Computed values

When cubic Rb₂NaIrH₆ (rubidium sodium iridium hydride) (space group Fm3̄m, #225) is calculated with DFT-r2SCAN, the energy separation between the two highest valence bands is 0.00 eV.
We ran DFT-r2SCAN on monoclinic cesium neodymium tetraphosphate (space group P2₁/c, #14) and found that its energy separation between the two highest valence bands is 0.00 eV.
We ran r2SCAN+rVV10 on monoclinic C₁₃H₁₄O₅ (space group P2₁, #4) and found that its energy separation between the two highest valence bands is 0.00 eV.
When monoclinic Mg₂Zn₂As₃ (magnesium zinc arsenide) (space group C2/m, #12) is calculated with DFT-r2SCAN, the energy separation between the two highest valence bands is 0.25 eV.
When AcZnPa2N5 (space group I4/mcm) is calculated with DFT-r2SCAN, the energy separation between the two highest valence bands is 0.00 eV.
When K2(H2O2)(C2O4) (space group C2/c) is calculated with DFT-r2SCAN, the energy separation between the two highest valence bands is 0.00 eV.
When AsPSe3 (space group Ima2) is calculated with r2SCAN+rVV10, the energy separation between the two highest valence bands is 0.24 eV.
We ran r2SCAN+rVV10 on KPb2AcCl8 (space group Pmmm) and found that its energy separation between the two highest valence bands is 0.16 eV.